| Compound | Space group | Case | Theory | Remark | Result | observed |
|---|---|---|---|---|---|---|
| InGa3S4 | P3m1 | - | PBE+D3(BJ) | - | lattice constant a 3.668 angstrom; c-axis lattice parameter 15.60 angstrom | - |
| rocksalt hafnium carbide | Fm-3m | - | DFT (PBE) | - | mean density of states in a window of roughly ±0.4 eV centred on EF 0.147 states/eV per atom; Drude plasma energy ħω_p averaged over directions 3.550 eV; ρ × λ (directional average) 27.34 10⁻¹⁶ Ω m² | - |
| CdSe2Zn | P63mc | P atom occupying a Se lattice site (P_Se) (next to 1 Cd and 3 Zn), at a (0001) biaxial strain of -1.5% (ordered structure's axes), site fraction 1/16 | PET-OMat-S (machine-learned potential) | - | substitution energy E_sub 1.32 eV | - |
| W2C | P-31m | - | DFT (PBE) | - | mean density of states in a window of roughly ±0.4 eV centred on EF 0.560 states/eV per atom | - |
| Ga3Ir(100) slab | P42/mnm | film thickness 9.7 Å | DFT (PBEsol) | - | work function φ 4.76 eV | - |
| tetragonal hafnia(100) slab | - | film thickness 5.3 Å | HSE06@PBE | - | computed band gap 4.13 eV | bulk HfO2 (phase not stated): band gap 5.68 eV |
| hafnium titanate | I-4m2 | - | HSE06 hybrid DFT | - | computed band gap 3.73 eV | HfTiO4 (orthorhombic, Pbcn): optical gap 3.42 eV (nanostructure, nanocrystalline sputtered film, allowed indirect transition, optical transmission) |
| Si4C3Ge | P-43m | N substituting for C, 1 in 12 | DFT (PBE) | - | substitution energy E_sub -0.83 eV | - |
| Y2HfSiO7 | Cm | (010) surface, 4.6 Å film | DFT (PBEsol) | - | electron affinity (EA) 1.59 eV | - |
| CoSi2VZr | I-4m2 | Ge atom occupying a Si lattice site (Ge_Si), 10% Ge-doped | DFT-LDA | - | mean density of states in a window of roughly ±0.4 eV centred on EF 0.977 states/eV per atom; spin polarization near EF 11.11 %; total spin moment per cell 7.582 Bohr magnetons; highest spin moment of any atom 0.788 Bohr magnetons | - |
| Ge8S4Se3Te | Cm | - | rev-vdW-DF2 | - | effective mass of electrons 0.30 m_e | - |
| Mn3Ir | - | (0001) film, about 8 Å thick | DFT (PBEsol) | - | work function φ 5.11 eV | - |
| copper(I) oxide(111) slab | Pn-3m | film thickness 7.3 Å | DFT (PBEsol) | - | electron affinity (EA) 4.26 eV | Cu2O (Pn-3m): electron affinity 3.1 eV (approximate value) |
| CdHgMg6O12Zn4 | P1 | - | DFT-LDA | doubtful: the cell isn't fully relaxed | effective mass of electrons 0.23 m_e | - |
| zincblende cadmium oxide | - | neutral Cd-site vacancy (V_Cd), 32-atom supercell, O-rich conditions | SevenNet-0 (machine-learned potential) | - | E_f 2.45 eV | - |
| AlB2N2P(100) slab | Imm2 | film thickness 7.7 Å | r2SCAN meta-GGA | doubtful: it includes the strain energy of another functional's geometry | surface formation energy 1.40 J m⁻² | - |